DFT results

Rh (Fm-3m), randomly placed F atoms on Rh sites, 12.0 per 100 lattice sites by DFT (PBEsol) (remark: the lattice partly rebuilt itself on relaxing) → typical nearest-neighbor distance d(F–F) 2.37 Å, typical shortest F–Rh distance for each F atom 2.16 Å, typical nearest-neighbor distance d(Rh–Rh) 2.60 Å